With HSE06-D3(BJ) on r2SCAN+rVV10 geometries, we obtain for a bilayer of GaSe-type Ga2SSe (S-Ga-Ga-Se from the bottom) on ZrS2 sliding from AbC AbbA to AbC BccB stacking (stacking listed bottom to top, anions in uppercase, layers strained to a common in-plane lattice constant) (remark: not checked against measurements) a change in the electrostatic potential discontinuity, top-side minus bottom-side vacuum of -6.0 mV and a switchable 2D polarisation (half the magnitude of the change in vertical dipole per unit area) of 0.027 pC/m.
Calculations on a parallel bilayer of GaSe sliding from AbbA BccB to AbbA CaaC stacking (under a vertical pressure of 2 GPa, sites lettered from the bottom, anions in capitals) with HSE06-D3(BJ) on r2SCAN+rVV10 geometries (remark: not checked against measurements) yield a change in the electrostatic potential discontinuity, top-side minus bottom-side vacuum of 59.0 mV and a switchable 2D polarisation (half the magnitude of the change in vertical dipole per unit area) of 0.261 pC/m.